With hybrid DFT (HSE06), we obtain for CuAu-type NiPt (+1.5% shear strain between [001] and [100]) (remark: doubtful: the cells may be in different spin or electronic states, so their differences needn't come from the stated change) a net moment of 0.78 μB/atom. Experimentally, unstrained NiPt (disordered, Fm-3m) has a saturation moment per atom of 0.25 μB (disordered, vibrating sample magnetometer).

Calculations on BaFeHO₂ (P4/mmm) with DFT (PBEsol) yield a density of states within about 0.2 eV of the Fermi level of 0.430 states/eV per atom, a spin polarisation near the Fermi level of -46.75 %, a shear modulus (Hill average) of 83.67 GPa, a Young's modulus (Hill average) of 205.0 GPa, an elastic constant C11 of 238.9 GPa and an elastic constant C12 of 72.12 GPa.